formula & symmetry & theory & result \\
\hline
trigonal Cu3Mg2V2O10 & P-3m1, trigonal & r2SCAN meta-GGA & maximum on-site magnetic moment 0.59 μB; saturation magnetic polarisation J_s 0.00 T; energy advantage of parallel spin alignment over the best alternative arrangement -23 meV per magnetic atom \\
monoclinic lithium metatitanate & - & HSE06 hybrid DFT & calculated band gap 4.86 eV \\
trigonal Mn2TlAsTe & P3m1, trigonal & r2SCAN+rVV10 & mean atomic volume 26.5 Å³/atom \\
monoclinic Ni2AlSi & P2_1, monoclinic & r2SCAN meta-GGA & formation enthalpy -0.57 eV/atom \\